Simulation summary

compound, symmetry, system, functional, remark, result
tetragonal Ni₂SiAl, P4/mmm, -, PW91, -, density of states within about 0.2 eV of the Fermi level 0.273 states/eV per atom; mean Fermi velocity 7.817 10⁵ m/s
hexagonal IrCu, P6̄m2, -, DFT (r2SCAN), -, density of states within about 0.2 eV of the Fermi level 1.129 states/eV per atom; mean Fermi velocity 3.110 10⁵ m/s
CuPt, P-6m2, -, DFT (r2SCAN), doubtful, density of states within about 0.2 eV of the Fermi level 0.386 states/eV per atom
PdS2, P-3m1, -, PBE+D3(BJ), -, density of states within about 0.2 eV of the Fermi level 0.328 states/eV per atom; mean Fermi velocity 4.256 10⁵ m/s; energy relative to the Pbca structure 57.24 meV/atom
monoclinic Ir₂PtNiSi₄, Pm, -, DFT (PBE), -, density of states within about 0.2 eV of the Fermi level 0.239 states/eV per atom
cubic W₇Co, Im3̄m, -, LAK, -, density of states within about 0.2 eV of the Fermi level 0.411 states/eV per atom; spin polarisation near the Fermi level 30.38 %; largest spin moment on one atom 2.021 μB
orthorhombic VS₂, Imma, -, DFT (PBEsol), -, density of states within about 0.2 eV of the Fermi level 0.395 states/eV per atom; spin polarisation near the Fermi level 67.84 %; largest spin moment on one atom 0.886 μB
cubic Ta₄GeC₃, P4̄3m, -, DFT-LDA, -, density of states within about 0.2 eV of the Fermi level 0.363 states/eV per atom; elastic constant C11 262.9 GPa; elastic constant C12 153.1 GPa; elastic constant C44 -2.85 GPa
Ir2Si, P63/mmc, -, WC, -, density of states within about 0.2 eV of the Fermi level 0.492 states/eV per atom
β-tin Si, -, +1.2% uniaxial strain along [110], GFN1-xTB (tight binding), -, "density of states within about 0.2 eV of the Fermi level 0.529 states/eV per atom; mean Fermi velocity 8.153 10⁵ m/s; energy relative to the unstrained cell 1.347 meV/atom; uniaxial stress, positive in tension 2.324 GPa"
rhombohedral Mn₃FeSi₄, R3, +3% shear strain between [1-100] and [0001], DFT (PBEsol), -, density of states within about 0.2 eV of the Fermi level 0.769 states/eV per atom; spin polarisation near the Fermi level -37.90 %; largest spin moment on one atom 0.870 μB; energy relative to the unstrained cell 4.371 meV/atom; shear stress 4.235 GPa
monoclinic Ni₄GeSi₃, Pm, -, DFT-LDA, -, density of states within about 0.2 eV of the Fermi level 0.260 states/eV per atom
orthorhombic Ni₃Sn, Pmmn, -, rSCAN, doubtful, density of states within about 0.2 eV of the Fermi level 0.597 states/eV per atom
In3AlNSb3, Pmm2, +0.5% biaxial strain in the (001) plane, SCAN, -, density of states within about 0.2 eV of the Fermi level 0.162 states/eV per atom
Ga₂SeTe₂, -, "two-dimensional structure, on the lattice of Sb2SeTe2", DFT (PBEsol), -, density of states within about 0.2 eV of the Fermi level 0.676 states/eV per atom
monoclinic W₂Mo₃, C2/m, +2% uniaxial strain along [001], optB86b-vdW, -, density of states within about 0.2 eV of the Fermi level 0.577 states/eV per atom
Hf3Ti2N5, C2/m, +0.75% biaxial strain in the (100) plane, DFT (r2SCAN), -, density of states within about 0.2 eV of the Fermi level 0.386 states/eV per atom
ZrTiSi2, Pmmn, at 8 GPa, DFT (PBEsol), -, density of states within about 0.2 eV of the Fermi level 0.383 states/eV per atom
hexagonal MoVSe₄, P6̄m2, -, DFT (PBE), -, density of states within about 0.2 eV of the Fermi level 0.214 states/eV per atom; spin polarisation near the Fermi level -30.90 %; largest spin moment on one atom 0.858 μB
orthorhombic VTa₂NbC₄, Pmm2, -1.5% uniaxial strain along [100], DFT (r2SCAN), "doubtful: the average over energy may be far from the value at the Fermi level itself, and can even change the other way", density of states within about 0.2 eV of the Fermi level 0.396 states/eV per atom
rhombohedral Si₂CGe, R3m, "+1% uniaxial strain along [0001], other dimensions held", DFT (PBE), -, density of states within about 0.2 eV of the Fermi level 0.227 states/eV per atom
rhombohedral PdAl, R3̄m, -, DFT (r2SCAN), -, density of states within about 0.2 eV of the Fermi level 0.265 states/eV per atom; mean Fermi velocity 10.12 10⁵ m/s; shear modulus (Hill average) 58.06 GPa; Young's modulus (Hill average) 155.1 GPa; elastic constant C11 225.8 GPa; elastic constant C12 113.3 GPa
tetragonal SrNi₂As₂, I4/mmm, +3% biaxial strain in the (001) plane, DFT (PBE), -, "density of states within about 0.2 eV of the Fermi level 0.545 states/eV per atom; energy relative to the unstrained cell 9.600 meV/atom; mean in-plane stress, positive in tension 3.354 GPa"
hexagonal NbMoS₄, P6̄m2, +1% uniaxial strain along [1-100], GFN1-xTB (tight binding), -, "density of states within about 0.2 eV of the Fermi level 0.749 states/eV per atom; energy relative to the unstrained cell 0.677 meV/atom; uniaxial stress, positive in tension 1.146 GPa"
monoclinic Pt₂RuNiSi₄, Pm, at 12 GPa, LAK, -, density of states within about 0.2 eV of the Fermi level 0.284 states/eV per atom
tetragonal Cd₇Ge, P4/mmm, -, DFT (PBE), -, density of states within about 0.2 eV of the Fermi level 0.398 states/eV per atom
rutile IrO₂, -, "+1.5% biaxial strain in the (110) plane, other dimensions held", SCAN, -, density of states within about 0.2 eV of the Fermi level 0.512 states/eV per atom
PtHgSi, F-43m, -, rVV10, -, density of states within about 0.2 eV of the Fermi level 0.472 states/eV per atom; mean Fermi velocity 8.326 10⁵ m/s
orthorhombic FeBiI, Pmn2₁, -, DFT (r2SCAN), "doubtful: the average over energy may be far from the value at the Fermi level itself, and can even change the other way", density of states within about 0.2 eV of the Fermi level 0.422 states/eV per atom; spin polarisation near the Fermi level -11.70 %
cubic CaPbO₃, Pm3̄m, -, WC, doubtful, density of states within about 0.2 eV of the Fermi level 0.123 states/eV per atom
orthorhombic YVCoCu, Amm2, on the lattice of YVCoAu, DFT (PBE), doubtful, density of states within about 0.2 eV of the Fermi level 0.662 states/eV per atom
rocksalt ZnTe, Fm3̄m, -, PBEsol+SOC, -, density of states within about 0.2 eV of the Fermi level 0.522 states/eV per atom; mean Fermi velocity 6.063 10⁵ m/s